First-principles data

When BiSc2Se5 (C2/m) is calculated with r2SCAN+rVV10, the mean atomic volume is 26.0 Å^3/atom.